Calculated properties

Within HSE06, the (010) surface plane of Al4Co2Ru3Ta [No. 38] (4.2-Å-thick slab) is found to have a density of states within about 0.2 eV of the Fermi level of 0.337 states/eV per atom, a spin polarisation near the Fermi level of 23.90 % and a largest spin moment on one atom of 1.923 μB.